DFT results

Crystal, Case, Functional, Remark, Ground-state IAO charge of Si [e]
SiO2 on Si(001), Si atom (bonded to 3 O at 1.60 to 1.62 Å and 1 Cl at 2.03 Å; bonded to the added Cl; 3.2 Å into the amorphous SiO2 from the interface) at a Si dangling bond (backed by three O) with added Cl (charge 0; 2.9 Å into the amorphous SiO2 from the interface) in a stack, HSE06, one small model of the interface, 1.67
SiO2 on the polar faces of 4H-SiC, Si atom (bonded to 1 H at 1.50 Å and 4 O at 1.69 to 1.74 Å; bonded to the added H; 5.1 Å into the amorphous SiO2 from the interface at the C face (000-1) of 4H-SiC) at interstitial H (charge -1; 4.7 Å into the amorphous SiO2 from the interface at the C face (000-1) of 4H-SiC) in a stack, HSE06, one small model of the interface, 1.55
HfO2/SiO2/(110) Si heterostructure, "Si atom (bonded to 3 Si at 2.29 to 2.32 Å; 0.0 Å from the defect's centre; 0.9 Å into the Si from the Si/SiO2 interface at the channel's lower face) at a Si dangling bond (backed by three Si, a centre of the Pb family) (charge 0; spin moment 1 μB; 0.9 Å into the Si from the Si/SiO2 interface at the channel's lower face) in a stack", HSE06, one small model of the interface, -0.10